{"formula": "In₂O₂.₉₃₈Se₀.₀₆₂", "sg": "Ia3̄", "case": "randomly mixed alloy", "xc": "r2SCAN meta-GGA", "average In–O bond length [Å]": 2.20, "average In–Se bond length [Å]": 2.51}
{"formula": "Ba₅Ir₂O₁₀(110) slab", "sg": "C222₁", "case": "outermost layer half a plane of Ba₄O₂, subsurface O", "xc": "r2SCAN meta-GGA", "surface relaxation Δz of the outer O atoms (relative to the slab center, outward positive) [Å]": -0.19}
{"formula": "kesterite Ag2ZnGeS4", "sg": "I-4", "case": "N on S's site, in the growth that favours it most", "xc": "r²SCAN with HSE06 band edges", "formation energy (charge +2, Fermi level at VBM) [eV]": 3.52, "formation energy (charge +1, Fermi level at VBM) [eV]": 3.71, "formation energy (charge 0, Fermi level at VBM) [eV]": 3.09, "formation energy (charge -1, Fermi level at VBM) [eV]": 3.85}
{"formula": "monoclinic ZrO₂", "case": "Si on the Zr site paired with the O self-interstitial", "xc": "HSE06 hybrid DFT", "remark": "the host may rearrange around Si_Zr–O_i(+2)", "spin magnetic moment in the +2 charge state [μB]": 0}
{"formula": "SrZr₄(AsO₄)₆", "sg": "R3̄", "case": "Si on the As site", "xc": "r²SCAN with HSE06 band edges", "remark": "further charges may be stable", "zero-phonon line energy E_ZPL for capture of an electron by the defect with charge 0 [eV]": 4.94, "E_rel (e⁻ capture at q = 0) [eV]": 1.14, "mean phonon energy ħω for electron capture at q = 0 [meV]": 70, "Huang–Rhys factor S (lower bound, electron capture, q = 0)": 16.1, "classical barrier for electron capture by multiphonon emission at a center of charge 0 [eV]": 3.18, "emission peak energy for radiative electron capture in charge state 0 [eV]": 3.80}
{"formula": "zinc-blende AlAs", "sg": "F-43m", "case": "Be on Al's site next to Be on Al's site", "xc": "HSE06 hybrid DFT", "acceptor level (0/-) above E_v [eV]": 0.34, "acceptor level (0/-) below E_c [eV]": 1.76, "double acceptor level (-/2-) above E_v [eV]": 0.40, "double acceptor level (-/2-) below E_c [eV]": 1.69}
{"formula": "LiVCl₄", "sg": "P1̄", "xc": "r²SCAN+U+rVV10", "E_exfol [meV/Å²]": 12.2, "energy of exfoliation [meV/atom]": 45, "ionization potential (IP) of the isolated layer [eV]": 7.30, "electron affinity of an isolated layer [eV]": 5.83}
{"formula": "AlN", "case": "Be migration by the interstitial mechanism, wurtzite, charge +2", "xc": "r2SCAN meta-GGA", "remark": "The lowest form's or the saddle's largest moves, in the smaller cell and then in HSE06, add up to over 0.8 Å, so HSE06's value is less sure; this method missed its lab check", "migration barrier in the (0 0 1) plane [eV]": 0.94}
{"formula": "Gd₄MgRh(111) slab", "sg": "F4̄3m", "case": "outermost layer 3 Gd, subsurface Mg", "xc": "r2SCAN meta-GGA", "E_vac − E_F [eV]": 2.95}
{"formula": "Y₅Ge₆(001) slab", "sg": "Cmmm", "case": "outermost layer half a plane of Y₂Ge₄, subsurface Y₃Ge₂", "xc": "r2SCAN meta-GGA", "surface relaxation Δz of the outer Ge atoms (relative to the slab center, outward positive) [Å]": -0.18, "surface relaxation Δz of the outer Y atoms (relative to the slab center, outward positive) [Å]": -0.21}
{"formula": "1T-PtS₂(0001) slab", "case": "outermost layer S, subsurface Pt, from the bulk band edges", "xc": "r²SCAN+rVV10", "conduction band minimum below the vacuum level [eV]": 5.07}
{"formula": "HfZrO4", "sg": "P-1", "case": "(001) surface, ending in O over O and Zr, from the bulk band edges", "xc": "HSE06 hybrid DFT", "conduction band minimum below the vacuum level [eV]": 2.88}
{"formula": "chalcopyrite ZnSnAs₂(001) slab", "case": "outermost layer half a plane of As, subsurface ZnSn", "xc": "r²SCAN+rVV10", "γ_surf [J/m²]": 0.87}
{"formula": "Ruddlesden–Popper Sr₄Ru₃O₁₀(100) slab", "sg": "Cmce", "case": "outermost layer O, subsurface Sr", "xc": "r2SCAN meta-GGA", "surface relaxation Δz of the outer O atoms (relative to the slab center, outward positive) [Å]": -0.01}
{"formula": "Nd₂TeS₂(011̄1) slab", "sg": "P3̄m1", "case": "outermost layer S, subsurface Nd, from the bulk band edges", "xc": "HSE06 hybrid DFT", "remark": "4f levels left out", "conduction band minimum below the vacuum level [eV]": 3.31}
{"formula": "CuMg2AlSe4", "sg": "I-42m", "case": "Zn on Cu's site", "xc": "HSE06 hybrid DFT", "donor level (+/0) above E_v [eV]": 2.67, "donor level (+/0) below E_c [eV]": 0.04}